Task: estimate the r2SCAN with HSE06 band edges result for a Hf dopant on an In site (Hf_In) in monoclinic Al₇InN₈ [Cm] (an ordered alloy, with chemical potentials relative to the elements of -4.1 eV for Hf and 0 eV for In) (remark: not checked against measurements).
Answer: formation energy at the VBM for charge state +1 -1.73 eV, formation energy at the VBM for charge state -1 8.15 eV and formation energy (E_F = E_g/2) 0.53 eV

Task: estimate the PBEsol result for the antipolar o-phase of ZrO₂ with space group P 2_1/b 2_1/c 2_1/a (Pbca) (clamped to the polar phase's (111) plane at -3% biaxial strain, in its own lowest orientation) (remark: not checked against measurements).
Answer: short lattice constant of the pseudocubic cell 4.983 Å, intermediate pseudocubic lattice parameter 5.014 Å and long-axis lattice parameter of the pseudocubic cell 5.189 Å

Q: What does PBEsol ΔSCF on r2SCAN+rVV10 geometries give for an O atom (in C3H5O2; bonded to C, and to Ti of the surface; one of 2 alike) of reacted EtCOOH (split into C3H5O2 (on Ti) and H (on Ti)) on bare TiN(100) (coverage 0.86 per nm²) (remark: not checked against measurements; other products may be lower)?
A: The core-level O 1s binding-energy shift (relative to O bonded to C in gaseous EtCOOH, after adding the adsorbate-free surface's work function) is -3.25 eV.

Q: What does rev-vdW-DF2 give for Ru(tmm)(CO)2 adsorbed on Ru(10-15) (tmm: trimethylenemethane)?
A: The net Bader charge of the adsorbate is -1.07 e, the adsorbate-induced work function change, one adsorbate per 1.35 nm² is -0.09 eV and the highest harmonic vibrational frequency of the adsorbate is 3101 cm-1.

Task: estimate the CCSD(T)//ωB97X-D3(BJ) result for SiCl₂(NCO) → SiCl(NCO) + Cl (gas phase) (remark: not checked against measurements).
Answer: bond dissociation energy at 0 K 2.82 eV

Q: What does harmonic transition-state theory on rev-vdW-DF2 give for CH₃C(CH₂)(CH₃)NH₂(a) → CH₃C(CH)(CH₃)NH₂(a) + H(a) on the Rh(111) facet (remark: this method missed its lab check on barriers)?
A: The base-10 logarithm of the forward reaction rate constant in s⁻¹ at 200 °C is 10.4, the base-10 logarithm of the forward reaction rate constant in s⁻¹ at 300 °C is 10.8, the base-10 logarithm of the forward reaction rate constant in s⁻¹ at 400 °C is 11.2 and the 300 °C reverse rate constant per site at unit coverages, log10(k/s⁻¹) is 7.5.

Task: estimate the RPBE//rev-vdW-DF2 result for the reaction cyclo[CH(SiI₃)CHCHCHCH]* → (Cp)* + SiI₃* on Co/Si-terminated CoSi(100) (remark: not checked against measurements).
Answer: ΔE_rxn (species adsorbed separately) -1.41 eV

Q: What does PBEsol (partly with r2SCAN force constants) + T-matrix and Boltzmann transport give for Mg on C's site in 4H-SiC [P63mc] (4H polytype, quasi-cubic (k) C site, charge +2, 2 unpaired electrons, Mg relaxed off the site, no free-carrier scattering, averaged over directions) (remark: the same calculation in r2SCAN missed its lab check on dopants that give free carriers; the defect's scattering is probably a little low; leaves out scattering by the defect's spin or reorientation; may not be converged in the phonon mesh; rough, as it's largely extrapolated to long waves; from a small supercell, whose images affect the defect strongly)?
A: The lattice thermal conductivity κ_L (300 K, 1e21 defects/cm³) is 50.4 W/(m·K).